Computed values

Q: What does DFT-r2SCAN give for Cl substitutional for Al at the θ-CuAl2 (211) twin boundary (segregation site: most compressed Al, boundary area per solute atom = 0.74 nm²) (remark: not checked against measurements)?
A: The segregation energy from a substitutional site in bulk CuAl2 (negative if bound) is -0.17 eV.